Simulation summary

Lu3ZrP4 (Pm-3m) by PBEsol (remark: doubtful) → mean density of states in a window of roughly ±0.2 eV centred on EF 0.194 states/eV per atom
monoclinic LuVMo2 (P2/m, monoclinic), keeping the ScVMo2 lattice by WC → mean density of states in a window of roughly ±0.2 eV centred on EF 0.973 states/eV per atom, average Fermi velocity 4.002 10⁵ m/s
monoclinic Nb2TiRe (P2/m, monoclinic) by r2SCAN+D3(BJ) → mean density of states in a window of roughly ±0.2 eV centred on EF 0.970 states/eV per atom
orthorhombic FeCoPtNi (Pmmm, orthorhombic), -1.5% axial strain in the [010] direction by PBEsol → mean density of states in a window of roughly ±0.2 eV centred on EF 0.730 states/eV per atom, spin polarization near EF -40.79 %, largest local magnetic moment (spin contribution) 2.825 μB, energy relative to the unstrained structure 1.566 meV per atom, stress along the uniaxial loading direction (positive for tension) -2.611 GPa